BaC2N2 [P4_2/nmc, No. 137]
functional: DFT-HSE06
calculated least direct gap: 6.39 eV

calcium bismuth telluride (CaBi2Te4) [R-3m, No. 166]
functional: DFT-HSE06
calculated least direct gap: 1.24 eV

cesium indium hafnium fluoride (CsInHfF6) [P3m1, No. 156]
functional: DFT-HSE06
calculated least direct gap: 5.79 eV
density: 5.05 g/cm³
energy above competing phases: 27 meV/atom

V2Si2O9 [P-3m1, No. 164]
functional: DFT-PBE
calculated least direct gap: 3.19 eV